DFT results

The neutral hydrogen vacancy (V_H) in MgNiH2 in No. 123 (under +1% of biaxial strain in the (001) plane (on the ordered crystal's own axes), 32-atom cell, from the pure elements) was studied in vdW-DF-cx (remark: doubtful: it includes the strain energy of another functional's geometry), where its formation energy equals 0.24 eV.
Th2Ga in No. 140 was studied in DFT-r2SCAN, where its electronic density of states near the Fermi level (within about 0.2 eV) equals 0.888 states/eV per atom.
Within PBE+D3(BJ), an antimony atom occupying a tellurium lattice site (Sb_Te) (site 2 of 2) in W3MoSe6Te2 in No. 156 (1 in 8) is found to have a unit-cell parameter a of 3.331 Å, a c lattice constant of 25.98 Å, a doped-site bond distance d_avg, averaged over the 3 nearest neighbours of 2.771 Å and a per-atom volume change ΔV/V0 of -0.427 %.
Within PBE+D3(BJ), TiSnSe4 in No. 10 is found to have a unit-cell parameter a of 5.822 Å, a unit-cell parameter b of 3.642 Å, a c lattice constant of 6.606 Å, a crystallographic density Dx of 5.719 g/cm^3, a mean nearest-neighbour distance of 2.596 Å and an angle between the a and c axes of the conventional cell of 90.31 degrees.
Within DFT-PBE, the (111) surface of In in Im-3m (9.9 Å film) is found to have a mean nearest-neighbour distance of 3.156 Å, a slab thickness between the outermost nuclei of 7.762 Å and a shortest interatomic contact of 3.125 Å.
tetragonal HfO2 was studied in DFT-PBE, where its enthalpy of formation equals -3.41 eV atom⁻¹. In experiments on HfO2 (monoclinic, P21/c), the formation enthalpy is -1113 kJ/mol (298 K).
YAl3N4 in No. 12 was studied in HSE06@PBE, where its theoretical largest energy gap near the Fermi level equals 3.124 eV and its theoretical E_gap (HOMO-LUMO) equals 3.124 eV.
Within MACE-MPA-0 (machine-learned potential), MgCdZn2O4 in No. 156 is found to have an elastic constant C44 of 26.65 GPa, a Hill-averaged Poisson ratio of 0.366, a longitudinal wave velocity of the polycrystalline aggregate of 5.468 km s⁻¹, a shear sound speed (polycrystalline) of 2.514 km s⁻¹ and an elastic Debye temperature θD of 354.9 K.
W2MoSi6 in Fmmm was studied in SevenNet-0 (machine-learned potential), where its VRH shear modulus G equals 62.43 GPa and its isotropic Young's modulus in the Voigt–Reuss–Hill (VRH) scheme equals 170.8 GPa.
Within DFT-r2SCAN, CdZnO2 in No. 8 is found to have a unit-cell parameter a of 12.40 Å, a unit-cell parameter b of 3.406 Å, a c lattice constant of 6.002 Å, a crystallographic density Dx of 6.222 g/cm^3, a mean nearest-neighbour distance of 2.029 Å and an angle between the a and c axes of the conventional cell of 118.0 degrees.
SiSn (11-20) in No. 186 (8.5 Å film, hydrogen-capped) was studied in MS2, where its EA equals 3.14 eV.
Within DFT-PBEsol, the (11-20) surface of RhCo in P-6m2 (7.9 Å film) is found to have a magnetic moment per atom of 1.34 Bohr magnetons per atom.
Within MACE-MPA-0 (machine-learned potential), PtNiGe2 (0 1 0) in No. 26 (6.0 Å film) is found to have a surface energy γ of 1.33 J/m^2.
A free-standing 2D crystal of MoReS4 in No. 8 (1 layer) was studied in PBE+D3(BJ), where its work function φ equals 4.47 eV.
The neutral sulfur vacancy (V_S) in HfSSe in No. 156 (under +1.5% of biaxial strain in the (0001) plane, 27-atom cell, from the pure elements) was studied in r2SCAN+D3(BJ)+SOC (remark: doubtful: it includes the strain energy of another functional's geometry), where its formation energy equals 4.60 eV.
The (10-10) surface of Mg2ZnO3 in P-3m1 (7.8 Å film) was studied in DFT-PBEsol, where its mean nearest-neighbour distance equals 1.960 Å, its slab thickness between the outermost nuclei equals 6.887 Å and its shortest interatomic contact equals 1.876 Å.